harmonic transition-state theory on rev-vdW-DF2 run on the reaction AlClF2* → AlF2* + Cl* on Al-terminated RuAl(100) (remark: this method missed its lab check on barriers) finished: log10 k_fwd (s⁻¹) at 200 °C = 4.1, log10 k_fwd (s⁻¹) at 300 °C = 5.7, log10 k_fwd (s⁻¹) at 400 °C = 6.8, log₁₀(k_−1/s⁻¹), reverse step, per site with θ = 1 for each reacting adsorbate, T = 300 °C = 9.6, log₁₀ of the surface reaction probability per collision from the gas phase at 300 °C = 0.0
harmonic transition-state theory on rev-vdW-DF2 run on ring-opening step cyclo[CCHCH(O)CHCHCH]* -> CHCHCHCCHCHO* on the Ir(111) surface (remark: this method missed its lab check on barriers) finished: log10 k_fwd (s⁻¹) at 200 °C = 3.0, log10 k_fwd (s⁻¹) at 300 °C = 4.8, log10 k_fwd (s⁻¹) at 400 °C = 6.2, log10 of the reverse rate coefficient in s⁻¹ at 300 °C = -0.7
harmonic transition-state theory on rev-vdW-DF2 run on the reaction SiClF* → SiCl* + F* on Si-terminated MnP-type RhSi(011) (axes b < a < c) (remark: this method missed its lab check on barriers) finished: log10 k_fwd (s⁻¹) at 200 °C = 8.0, log10 k_fwd (s⁻¹) at 300 °C = 8.8, log10 k_fwd (s⁻¹) at 400 °C = 9.4, log₁₀(k_−1/s⁻¹), reverse step, per site with θ = 1 for each reacting adsorbate, T = 300 °C = 8.8
harmonic transition-state theory on optB88-vdW//rev-vdW-DF2 run on the reaction CH3CH2C* → CH3CHC* + H* on Ni/Si-terminated NiSi(111) (remark: the same calculation in rev-vdW-DF2 missed its lab check on barriers) finished: log10 k_fwd (s⁻¹) at 200 °C = 5.9, log10 k_fwd (s⁻¹) at 300 °C = 7.1, log10 k_fwd (s⁻¹) at 400 °C = 7.9, log₁₀(k_−1/s⁻¹), reverse step, per site with θ = 1 for each reacting adsorbate, T = 300 °C = 4.5